Computed values

Compound	Space group	Case	Method	Remark	Result
rhombohedral TiHfCO	R3m, #160	fixed TiHfCN cell	PBEsol	-	mean distance to the nearest neighbour 2.167 Å; mean distance from the O site to its 6 nearest neighbours 2.266 Å
cubic NaBaHfBiO6	F-43m, #216	-	PBE	-	formation energy -2.18 eV/atom
monoclinic ScGa2Y3N6	C2/m, #12	-	PBE0	-	computed smallest direct gap 3.131 eV
BaCaHf2O6	Imm2	-	PBE	-	volume 14.0 Å³/atom
orthorhombic Al4NAs2Sb	Pmm2, #25	-	PET-OMAD-S (machine-learned potential)	without LO-TO splitting	highest zone-center phonon 444 cm-1
monoclinic GeSn3C6	Cm, #8	-	rSCAN	-	density of states within about 0.2 eV of the Fermi level 0.226 states/eV per atom
tetragonal Nb3Ga2	P4/mbm, #127	-	rSCAN	-	density of states within about 0.2 eV of the Fermi level 0.387 states/eV per atom
WNi	P4/mmm	-	PBEsol	-	density of states within about 0.2 eV of the Fermi level 0.907 states/eV per atom; mean Fermi velocity 4.220 10⁵ m/s
RuBr3	P63/mcm	+2.4% biaxial strain in the (0001) plane, other dimensions held	PBE+D3(BJ)	-	density of states within about 0.2 eV of the Fermi level 0.764 states/eV per atom; energy relative to the unstrained cell 2.211 meV/atom; mean in-plane stress, positive in tension 0.658 GPa
hexagonal PdCu2Sn	P-6m2, #187	-	PBEsol	-	volume 16.5 Å³/atom
rhombohedral In5Sb4As	R3m, #160	+3% [0001] uniaxial strain	PET-OMat-S (machine-learned potential)	-	volume 35.8 Å³/atom
NiPd2Zn	P4/mmm	-	r2SCAN	-	volume 13.4 Å³/atom